amorphous SiO2 with 4.1 OH per nm², carrying the product of O-H* + Mo(PhEt)2 → O-Mo(PhEt)(PhEt·H)*, reaction Mo(PhEt)(PhEt·H)* + H2 → Mo(PhEt·H)(H2)* + PhEt (with the co-reactant's H-H bond parted), 1.45 nm² of surface per supercell by r2SCAN+rVV10 (remark: not checked against measurements; a structure isn't fully relaxed; one patch of a glass that a learned potential made; the precursor's own reaction is doubtful; the slab has a lower form) -> reaction energy (from the separated reactants to the separated products) 2.26 eV
the gas-phase dissociation SiH2=NH → SiHNH + H, parent molecule: silanimine by r2SCAN-D4//ωB97X-D3(BJ) (remark: not checked against measurements) -> bond dissociation energy at 0 K 3.23 eV
Rh (No. 225), substitutional Cu impurity by PBEsol on r2SCAN geometries (remark: not checked against measurements) -> solution energy (against bulk Cu) 0.40 eV
clean rutile TiO<sub>2</sub>(110) surface, N atom (in C6H18HfN3; bonded to 2 C and Hf; N-C 1.45 to 1.47 Å, N-Hf 2.07 Å) of the adsorbed product of the step Hf(NMe2)4 → Hf(NMe2)3* + NMe2*, surface concentration Γ = 0.87 nm⁻² by HSE06 ΔSCF on r2SCAN+rVV10 geometries (remark: not checked against measurements; the product may have lower forms) -> core-level N 1s binding-energy shift (relative to N bonded to 2 C and Hf in gaseous Hf(NMe2)4) 0.61 eV
a single Ag adatom on TiN(111), with a full layer of NH in the places of the next N, unreacted with the surface by RPBE (remark: the same calculation in r2SCAN+rVV10 missed its lab check; an idealized termination) -> binding energy against the free atom (positive if bound) 0.33 eV
otherwise H-terminated Si(110), reaction PH3(g) → PH2* + H* (dissociative adsorption) at two bonded surface atoms (bare Ge and bare Ge), slab model with a 1.25 nm² lateral cell by HSE06-D3(BJ)//r2SCAN+rVV10 with a ωB97M-V cluster correction (remark: not checked against measurements) -> adsorption energy before reaction (negative if bound) -0.91 eV, reaction energy (from the separated reactants to the product) -1.80 eV
3C-SiC (No. 216), substitutional Ti impurity at the Si site, defect conc. 1E20/cm³, charge 0 by r2SCAN + T-matrix and Boltzmann transport (remark: this method missed its lab check) -> mean phonon-defect scattering rate from the mass change alone (2 THz) 0.035 ns⁻¹, mean phonon-defect scattering rate from the mass change alone (3 THz) 0.20 ns⁻¹, mean phonon-defect scattering rate from the mass change alone (4 THz) 0.80 ns⁻¹, mean phonon-defect scattering rate from the mass change alone (6 THz) 8.1 ns⁻¹, mean phonon-defect scattering rate from the mass change alone (8 THz) 55 ns⁻¹, mean phonon-defect scattering rate from the mass change alone (12 THz) 33 ns⁻¹
Si segregant at the Σ3 (111)[1-10] STGB in bcc W, 0.70 nm² per solute atom by RPBE (remark: only its sign in r2SCAN was checked against measurements) -> Rice-Wang change in the work of separation per solute atom (negative if embrittling) (solute at its most stable site on either fracture surface) -0.54 eV
Ta (No. 229), constant hydrostatic P = −2 GPa, (112)[-1-11] shear, other σ<sub>ij</sub> relaxed, stress and strain referenced to the state under P alone by DFT (r2SCAN) (remark: not checked against measurements; in r2SCAN an instability sets in before the peak) -> ideal shear strength (first peak of the true stress) 5.97 GPa, engineering shear strain at the peak stress 19 %
Si-terminated (021) surface of C49-TiSi<sub>2</sub> containing one Br-on-Ti point defect at a depth of 4.2 Å, axes a < c < b, Br relaxes off the site by r2SCAN+rVV10 on rescaled rev-vdW-DF2 geometries (remark: the same calculation in rev-vdW-DF2 missed its lab check on pure metals; the real surface would probably be partly covered by its own adatoms) -> substitution energy (Br taken from gaseous HBr minus ½ H2, Ti returned to solid Ti) 7.27 eV
bcc Mo(110) roughened by 0.25 monolayer of its own atoms on random lattice sites, mean value from 2 model surfaces, 112 Å² per periodic surface cell by DFT (r2SCAN) (remark: not checked against measurements) -> fraction of reflected electrons that keep their in-plane wavevector 0.32, fraction of electrons reflected into another band 0.40
pristine (-111) facet of m-HfO<sub>2</sub>, C atom (bonded to 2 H, C and Ga, and to Hf of the surface) of intact adsorbed GaEt3, surface concentration Γ = 0.76 nm⁻² by HSE06 ΔSCF on r2SCAN+rVV10 geometries (remark: its lab check passed, but had no case like this) -> core-level C 1s binding energy (from the vacuum level of the adsorbate-free surface, calibrated to one measured line) 288.78 eV
the aqueous cleavage of the Si-N bond of Si(NHSiH3)2(OH)-NHSiH3 (a cluster model of silicon nitride) by water (helped by NH3), 3 further explicit waters, etchant at 1 mol/L, associative path by ωB97M-V/C-PCM//B3LYP-D4 (remark: this method missed its lab check; the change with temperature is unreliable; ωB97M-V's Si-N barriers are far below those from measured etch rates) -> log10 of the Eyring rate per bond in s⁻¹ (80 °C, 1 mol/L of etchant) -0.9
gas-phase EI fragmentation pathway Ir(O<sub>2</sub>CH)<sub>2</sub> + e⁻ → [Ir(O<sub>2</sub>CH)]⁺ + O<sub>2</sub>CH + 2e⁻ by PBE0-D3(BJ)//ωB97X-D3(BJ) (remark: not checked against measurements) -> thermochemical threshold energy at 0 K 12.96 eV
dissociation of an isolated CF<sub>2</sub>Br<sub>2</sub> molecule into CF<sub>2</sub>Br and Br⁻ upon capture of a free electron by r2SCAN-D4//ωB97X-D3(BJ) (remark: not checked against measurements) -> thermochemical threshold energy at 0 K -0.69 eV
adsorbed CH<sub>3</sub>C layer on Si-terminated h-MoSi<sub>2</sub>(10-11), slab area 1.07 × 10⁻¹⁴ cm² per cell by rev-vdW-DF2 -> work function (0.9 per nm²) 4.82 eV, mean Bader charge per adsorbate (0.9 per nm²) -1.68 e, work function (2.8 per nm²) 4.50 eV, mean Bader charge per adsorbate (2.8 per nm²) -1.57 e, work function (3.7 per nm²) 4.39 eV, mean Bader charge per adsorbate (3.7 per nm²) -1.58 e
RP-type layered perovskite Sr<sub>2</sub>ZrO<sub>4</sub>, pseudomorphic (001) layer, in-plane strain ε<sub>xx</sub> = ε<sub>yy</sub> = +2%, P42/ncm, indexed on the ideal RP cell with b ≥ a by DFT (PBEsol) (remark: the same calculation in r2SCAN+rVV10 missed its lab check; r2SCAN+rVV10 missed a lab check of how strain shifts anatase's soft mode) -> soft-mode frequency along a 161 cm-1, soft-mode frequency along b 161 cm-1, soft-mode frequency along c 165 cm-1, soft-mode share of the ionic permittivity along a 0.48, soft-mode share of the ionic permittivity along b 0.48, soft-mode share of the ionic permittivity along c 0.36
ZrO<sub>2</sub> in the polar orthorhombic phase (space group Pca2_1, No. 29) with uncompensated V_O on 1.56% of O sites, Zr<sub>32</sub>O<sub>63</sub> supercell, +2% biaxial strain in the (001) film plane, monodomain, long axis in direction 1 and fluorite-referenced polarization in direction 3 by DFT (PBEsol) (remark: not checked against measurements) -> piezoelectric constant e33 -2.35 C/m², piezoelectric constant e31 -2.65 C/m², piezoelectric constant e32 -2.07 C/m², piezoelectric constant e15 -0.52 C/m², piezoelectric constant e24 0.62 C/m²
dissociation of an isolated CH<sub>2</sub>FBr molecule into CH<sub>2</sub>Br and F⁻ upon capture of a free electron by r2SCAN-D4//ωB97X-D3(BJ) (remark: not checked against measurements) -> thermochemical threshold energy at 0 K 1.24 eV
F-terminated Si(100)-(2×1), one F per dimer atom, etch step (*Ge)2(*SiF)SiF + HF(g) → (*Ge)2SiF2 + *SiHF (HF breaking the Si-Si dimer bond; Ge in place of two of the site's Si neighbours), periodic surface cell, 1.18 nm² in area by HSE06-D3(BJ)//r2SCAN+rVV10 (remark: not checked against measurements) -> adsorption energy before reaction (negative if bound) -0.22 eV, reaction energy (from the separated reactants to the product) -1.42 eV
gas-phase conversion of MoOCl<sub>3</sub> to MoO(CH<sub>3</sub>O)Cl<sub>2</sub> via protonolysis by CH<sub>3</sub>OH with release of HCl by ωB97M-V//ωB97X-D3(BJ) (remark: this method missed its lab check on transition metals' reaction enthalpies) -> reaction enthalpy at 298 K -4.8 kJ/mol, Gibbs energy of reaction at 100 °C and 1 bar 3.6 kJ/mol, Gibbs energy of reaction at 200 °C and 1 bar 6.1 kJ/mol, Gibbs energy of reaction at 300 °C and 1 bar 8.6 kJ/mol, Gibbs energy of reaction at 400 °C and 1 bar 11.0 kJ/mol
SiH<sub>3</sub>SiH<sub>2</sub> adsorbate on the Ni/Si-terminated NiSi(111) facet by rev-vdW-DF2 (remark: this method missed its lab check) -> formation energy (against SiH4(g) and H2(g)) -0.99 eV
gaseous MoOBr4, name: tetrabromooxomolybdenum by ωB97M-V//ωB97X-D3(BJ) -> change in the cation's energy on relaxing from the neutral's geometry (the cation is rearranged) -0.86 eV, change in the anion's energy on relaxing from the neutral's geometry -0.22 eV
amorphous Si<sub>36</sub>N<sub>22</sub>C<sub>28</sub>H<sub>54</sub> (SiCN:H, [H] = 39 at.%), reaction Si-C + H2S → Si-SH + H-C of one molecule with one Si-C bond, scission of one 1.92 Å bond chosen for its low-lying transition state, with 2 N and 2 C around the attacked silicon and 1 H and 3 Si around the leaving carbon, whose other bonds lie 93°, 102° and 146° from it by PBE0-D3(BJ) on r2SCAN+rVV10 geometries (remark: the glass is a bond-switching model; a higher saddle may lie on the way) -> calculated gap of the cell at Γ (at the transition state) 4.28 eV